Simulation summary

Formula, Symmetry, System, Method, Remark, Formation enthalpy [eV/atom], experiment
InAuI₄, "P3̄m1, trigonal", -, PBE+D3(BJ), -, -0.46, -
HfSSe, "P3m1, trigonal", -, LDA, -, -1.60, -
Hf₅C₂N₃, "C2/m, monoclinic", -, PBE, -, -1.52, -
NiCoRu₂Si₈, "R3̄m, rhombohedral", -, AM05, doubtful: it includes the strain energy of another functional's geometry, -0.44, -
InAuCs₂I₆, "P4/mmm, tetragonal", -, PBE, -, -0.95, -
Sr₂NCl, "R3̄m, rhombohedral", -, PET-MAD-S 1.6 (machine-learned potential), -, -1.71, -
CuTiS2, R-3m, -, MACE-MPA-0 (machine-learned potential), -, -0.89, -
Hf2W3N5, R-3m, -, PBEsol, -, -0.75, -
ScBiFe2O6, R3, -, PBEsol, doubtful: it includes the strain energy of another functional's geometry, -1.87, -
KNiO2, I-42d, -, PBE, -, -1.05, -
Co₆Dy₆P₁₇, "I4̄3m, cubic", -, PBE, -, -0.80, -
PbGe4SiN8, C2/m, -, rev-vdW-DF2, -, 0.08, -
ordered Ge₀.₃₇₅Si₀.₆₂₅, "C2/c, monoclinic", -, PBE, -, 0.02, -
Zn₈MnMgO₁₀, "P3m1, trigonal", -, PBE+U, -, -1.92, -
In₄Cu, "C2/m, monoclinic", -, PBE, -, 0.11, -
NiCo₂Fe₃, "P4/mmm, tetragonal", -, PBE, -, -0.01, -
Eu2FeC4, Ibam, -, PBE+U, -, 0.08, -
Al₂RuBiO₆, "R3, rhombohedral", -, PBEsol, -, -1.89, -
MnSe, "F4̄3m, cubic", spins ferromagnetic, LDA, -, 0.11, "MnSe (α, Fm-3m): formation enthalpy -177.9 kJ/mol (298 K)"
Sn₂CGe, "P4̄m2, tetragonal", -, LDA, -, 0.69, -
Ti₃S₄Te₂, "P3̄m1, trigonal", -, PBE+D3(BJ), -, -1.17, -
HfTiS6, -, sheet, rSCAN, doubtful: it includes the strain energy of another functional's geometry, -1.26, -
CoSbO₃, "P4mm, tetragonal", -, rev-vdW-DF2, -, -1.18, -
Mo₃HfS₈, "P6̄m2, hexagonal", -, SevenNet-0 (machine-learned potential), doubtful: it includes the strain energy of another functional's geometry, -0.97, -
Ni₄Pt₄GeSi₇, "Pm, monoclinic", -, PBE, -, -0.57, -
ordered SnSe₀.₅Te₀.₅, "P4/mmm, tetragonal", -, LDA, -, -0.32, -
GaIn₂NAs₂, "P3m1, trigonal", -, PBE, -, 0.15, -
SnPbCs₂Cl₆, "P4/m, tetragonal", -, PET-OMat-S+D3(BJ) (machine-learned potential), -, -1.77, -
BiKF₄, "R3̄m, rhombohedral", -, LDA, -, -2.88, -
Ca₂BaAs₂, "Cmc2₁, orthorhombic", -, MACE-MPA-0 (machine-learned potential), -, -1.14, -
Cd₄PTe₂Br, "Pmm2, orthorhombic", -, PET-MAD-S 1.6 (machine-learned potential), -, -0.53, -
TiZrSr₂O₆, "I4/m, tetragonal", -, WC, -, -3.46, -